gahnite (zinc aluminate), point defect Pt_Zn, 1/4 substitution
functional: r²SCAN+rVV10
remark: doubtful: it includes the strain energy of another functional's geometry
ΔE_sub: 6.44 eV

Ba2 Cu1 O3 (space group Immm), point defect Sn_Cu, 1/5 substitution
functional: HSE06
ΔE_sub: -1.01 eV

Pd7 W1 (space group I4/mmm), point defect Au_Pd (next to 8 Pd and 4 W), 1/28 substitution
functional: PET-MAD-S 1.6 (machine-learned potential)
ΔE_sub: 0.75 eV

Bi2 Ni4 Sb2 Zr3 (space group Fmm2), point defect Nb_Zr (site 2 of 2), 1/9 substitution
functional: PBEsol
ΔE_sub: 1.63 eV

zirconium monosulfide (space group P4/nmm), point defect P_S, 1/16 substitution
functional: TM
remark: doubtful: it includes the strain energy of another functional's geometry
ΔE_sub: 0.49 eV

Sn1 Ti2 (space group P63/mmc), point defect Ag_Sn, 1/12 substitution
functional: PBEsol
remark: doubtful
ΔE_sub: 1.58 eV

As2 Cd1 Rb2 Sr1 (space group P-4m2), point defect Ga_Cd, 1/4 substitution
functional: HSE06
remark: doubtful: it includes the strain energy of another functional's geometry
ΔE_sub: 0.86 eV

LaTiAlGe2 (space group I-4m2), Mo substituting for Ti, 1 in 5
functional: r²SCAN+D3(BJ)-ATM
remark: doubtful: it includes the strain energy of another functional's geometry
ΔE_sub: 1.29 eV